The reaction O-H* + TiCl4 → O-TiCl3* + HCl (first ligand exchange) on 4H-SiC(0001) fully OH-covered, one OH per top Si atom (0.98 nm² cell) was studied in r2SCAN+rVV10 (remark: on the hexagonally stacked one of this polytype's two terraces; so low a frequency is only rough), where its lower limit for the imaginary reaction-coordinate frequency of the activated complex equals 110 1/cm.